| Crystal | Method | Result |
|---|---|---|
| Ca on 1-plane MgS on InP(110) | PBE | energy barrier for electrons 0.128 eV; midgap state density (log10) 13.85 per eV and cm²; interface separation work (W$_{sep}$) 1.08 J m⁻² |
| Pt contact on GaAs(110) with 3 monolayers of Si in between | r2SCAN | energy barrier for electrons 0.730 eV |
| type-B CoSi$_{2}$ on silicon doped at 2.5 × 10²⁰ cm⁻³ with phosphorus occupying 1/3 of the sites in plane 1 | r2SCAN | energy barrier for electrons 0.328 eV; depth of the electron chemical potential in the slab's own bands 0.00 eV; log₁₀ ρ$_{c}$,p -8.51 Ω cm² |
| Ti/3-layer MgS/Si(110) heterostructure | PBE | energy barrier for electrons 1.01 eV; interface separation work (W$_{sep}$) 1.31 J m⁻²; interface slope parameter S 0.16 |
| Pt/ZnS(2 ML)/GaP(110) | r2SCAN | energy barrier for electrons 1.63 eV |
| Pt/MgS(1 ML)/GaP(110) | LDA | energy barrier for electrons 1.86 eV; midgap state density (log10) 14.00 per eV and cm²; interface separation work (W$_{sep}$) 1.62 J m⁻²; interface slope parameter S 0.33 |
| type-B NiSi$_{2}$ on silicon doped at 3 × 10²⁰ cm⁻³ with arsenic occupying 1/3 of the sites in plane 0 | r2SCAN | energy barrier for electrons 0.306 eV; depth of the electron chemical potential in the slab's own bands 0.00 eV; log₁₀ ρ$_{c}$,p -8.60 Ω cm² |
| Ti on 1-plane Si on GaP(110) | LDA | energy barrier for electrons 1.43 eV; midgap state density (log10) 14.07 per eV and cm²; interface separation work (W$_{sep}$) 3.34 J m⁻² |